Computed values

compound & case & method & remark & ω$_{harm}$ of the guest (highest mode, fixed host) [cm⁻¹] & ω$_{harm}$ of the guest (2nd highest mode, fixed host) [cm⁻¹] & harmonic vibrational frequency of the guest's 3rd highest mode with the glass atoms frozen [cm⁻¹] & 4th highest harmonic vibrational wavenumber of the guest in the rigid glass [cm⁻¹] & 5th highest harmonic vibrational wavenumber of the guest in the rigid glass [cm⁻¹] \\
\hline
amorphous SiO2 of low density & one CO molecule, at one cell's bottleneck, in a ring of 8 Si and 8 O atoms, centred 2.4 Å from the nearest atom of the undisturbed glass, closest contact C to O 2.61 Å, at the transition state & r2SCAN+rVV10 & the glass is a bond-switching model & 2160 & 280 & 240 & 150 & 130 \\